Calculated properties

When gaseous GaMe2I (name: iododimethylgallium) is calculated with binary-encounter-Bethe (BEB) theory on Hartree-Fock orbitals with an ωB97M-V threshold (remark: not checked against measurements), the total EI cross section (10 eV) is 0.225 Å², the total EI cross section (12 eV) is 1.35 Å², the total EI cross section (15 eV) is 3.20 Å², the total EI cross section (20 eV) is 6.65 Å², the total EI cross section (30 eV) is 10.8 Å² and the total EI cross section (50 eV) is 13.8 Å².
When gaseous BMe2(OSiMe3) (name: dimethyl(trimethylsiloxy)borane) is calculated with binary-encounter-Bethe (BEB) theory on Hartree-Fock orbitals with an ωB97M-V threshold (remark: not checked against measurements), the total EI cross section (10 eV) is 0.0240 Å², the total EI cross section (12 eV) is 0.320 Å², the total EI cross section (15 eV) is 1.55 Å², the total EI cross section (20 eV) is 6.22 Å², the total EI cross section (30 eV) is 13.1 Å² and the total EI cross section (50 eV) is 19.0 Å².
We ran binary-encounter-Bethe (BEB) theory on Hartree-Fock orbitals with an ωB97M-V threshold on gaseous NbCl4 (name: niobium tetrachloride) (remark: not checked against measurements; Hartree-Fock's electronic state may differ from DFT's) and found that its total EI cross section (10 eV) is 0.158 Å², its total EI cross section (12 eV) is 0.325 Å², its total EI cross section (15 eV) is 1.35 Å², its total EI cross section (20 eV) is 5.34 Å², its total EI cross section (30 eV) is 10.5 Å² and its total EI cross section (50 eV) is 14.6 Å².
We ran binary-encounter-Bethe (BEB) theory on Hartree-Fock orbitals with an ωB97M-V threshold on gaseous InF(NH2)2 (name: diamidofluoroindium) (remark: not checked against measurements) and found that its total EI cross section (10 eV) is 0.00257 Å², its total EI cross section (12 eV) is 0.300 Å², its total EI cross section (15 eV) is 0.982 Å², its total EI cross section (20 eV) is 2.70 Å², its total EI cross section (30 eV) is 5.44 Å² and its total EI cross section (50 eV) is 8.33 Å².
When gaseous ZrO2 (name: zirconium dioxide) is calculated with binary-encounter-Bethe (BEB) theory on Hartree-Fock orbitals with an ωB97M-V threshold (remark: not checked against measurements; Hartree-Fock's electronic state may differ from DFT's), the total EI cross section (10 eV) is 0.0787 Å², the total EI cross section (12 eV) is 0.435 Å², the total EI cross section (15 eV) is 1.62 Å², the total EI cross section (20 eV) is 3.39 Å², the total EI cross section (30 eV) is 5.54 Å² and the total EI cross section (50 eV) is 7.40 Å².
We ran binary-encounter-Bethe (BEB) theory on Hartree-Fock orbitals with an ωB97M-V threshold on gaseous TiMeCl2 (name: dichloro(methyl)titanium) (remark: not checked against measurements; Hartree-Fock's electronic state may differ from DFT's) and found that its total EI cross section (10 eV) is 0.0940 Å², its total EI cross section (12 eV) is 0.269 Å², its total EI cross section (15 eV) is 1.50 Å², its total EI cross section (20 eV) is 4.61 Å², its total EI cross section (30 eV) is 8.56 Å² and its total EI cross section (50 eV) is 11.7 Å².
When gaseous SnCl2Br (name: bromodichlorotin) is calculated with binary-encounter-Bethe (BEB) theory on Hartree-Fock orbitals with an ωB97M-V threshold (remark: not checked against measurements), the total EI cross section (10 eV) is 0.0575 Å², the total EI cross section (12 eV) is 0.283 Å², the total EI cross section (15 eV) is 2.01 Å², the total EI cross section (20 eV) is 5.56 Å², the total EI cross section (30 eV) is 9.88 Å² and the total EI cross section (50 eV) is 13.0 Å².
We ran binary-encounter-Bethe (BEB) theory on Hartree-Fock orbitals with an ωB97M-V threshold on gaseous Ru(O)H (name: hydridooxoruthenium) (remark: not checked against measurements; Hartree-Fock's electronic state may differ from DFT's) and found that its total EI cross section (10 eV) is 0.0896 Å², its total EI cross section (12 eV) is 0.320 Å², its total EI cross section (15 eV) is 1.05 Å², its total EI cross section (20 eV) is 2.52 Å², its total EI cross section (30 eV) is 4.51 Å² and its total EI cross section (50 eV) is 6.12 Å².
When gaseous GeH3Ph (name: phenylgermane) is calculated with binary-encounter-Bethe (BEB) theory on Hartree-Fock orbitals with an ωB97M-V threshold (remark: not checked against measurements), the total EI cross section (10 eV) is 0.303 Å², the total EI cross section (12 eV) is 1.04 Å², the total EI cross section (15 eV) is 2.91 Å², the total EI cross section (20 eV) is 6.56 Å², the total EI cross section (30 eV) is 11.9 Å² and the total EI cross section (50 eV) is 16.1 Å².
We ran binary-encounter-Bethe (BEB) theory on Hartree-Fock orbitals with an ωB97M-V threshold on gaseous AlCpH2 (name: (cyclopentadienyl)dihydridoaluminium) (remark: not checked against measurements) and found that its total EI cross section (10 eV) is 0.359 Å², its total EI cross section (12 eV) is 1.18 Å², its total EI cross section (15 eV) is 2.79 Å², its total EI cross section (20 eV) is 5.89 Å², its total EI cross section (30 eV) is 10.4 Å² and its total EI cross section (50 eV) is 13.8 Å².
When gaseous Si(CH2Ph)(OMe)3 (name: (benzyl)trimethoxysilane) is calculated with binary-encounter-Bethe (BEB) theory on Hartree-Fock orbitals with an ωB97M-V threshold (remark: not checked against measurements), the total EI cross section (10 eV) is 0.458 Å², the total EI cross section (12 eV) is 1.24 Å², the total EI cross section (15 eV) is 3.45 Å², the total EI cross section (20 eV) is 9.06 Å², the total EI cross section (30 eV) is 18.5 Å² and the total EI cross section (50 eV) is 27.1 Å².
We ran binary-encounter-Bethe (BEB) theory on Hartree-Fock orbitals with an ωB97M-V threshold on gaseous VO(NH2)2 (name: diamidooxovanadium) (remark: not checked against measurements; its ionization threshold is unsure; Hartree-Fock's electronic state may differ from DFT's) and found that its total EI cross section (10 eV) is 0.159 Å², its total EI cross section (12 eV) is 0.427 Å², its total EI cross section (15 eV) is 1.27 Å², its total EI cross section (20 eV) is 3.19 Å², its total EI cross section (30 eV) is 6.07 Å² and its total EI cross section (50 eV) is 8.70 Å².
When gaseous SeMe(NHMe) (name: methyl(methylamido)selenium) is calculated with binary-encounter-Bethe (BEB) theory on Hartree-Fock orbitals with an ωB97M-V threshold (remark: not checked against measurements), the total EI cross section (10 eV) is 0.420 Å², the total EI cross section (12 eV) is 1.14 Å², the total EI cross section (15 eV) is 2.43 Å², the total EI cross section (20 eV) is 5.04 Å², the total EI cross section (30 eV) is 8.79 Å² and the total EI cross section (50 eV) is 11.8 Å².
When gaseous Ge(CF3) (name: (trifluoromethyl)germanium) is calculated with binary-encounter-Bethe (BEB) theory on Hartree-Fock orbitals with an ωB97M-V threshold (remark: not checked against measurements), the total EI cross section (10 eV) is 0.313 Å², the total EI cross section (12 eV) is 0.717 Å², the total EI cross section (15 eV) is 1.37 Å², the total EI cross section (20 eV) is 2.38 Å², the total EI cross section (30 eV) is 4.51 Å² and the total EI cross section (50 eV) is 6.58 Å².
When gaseous SiHCl2 (name: dichlorosilyl radical) is calculated with binary-encounter-Bethe (BEB) theory on Hartree-Fock orbitals with an ωB97M-V threshold (remark: not checked against measurements), the total EI cross section (10 eV) is 0.145 Å², the total EI cross section (12 eV) is 0.388 Å², the total EI cross section (15 eV) is 1.28 Å², the total EI cross section (20 eV) is 3.67 Å², the total EI cross section (30 eV) is 6.83 Å² and the total EI cross section (50 eV) is 9.19 Å².
We ran binary-encounter-Bethe (BEB) theory on Hartree-Fock orbitals with an ωB97M-V threshold on gaseous AlMe2(NHtBu) (name: (tert-butylamido)dimethylaluminium) (remark: not checked against measurements) and found that its total EI cross section (10 eV) is 0.249 Å², its total EI cross section (12 eV) is 0.782 Å², its total EI cross section (15 eV) is 2.54 Å², its total EI cross section (20 eV) is 7.55 Å², its total EI cross section (30 eV) is 14.7 Å² and its total EI cross section (50 eV) is 20.6 Å².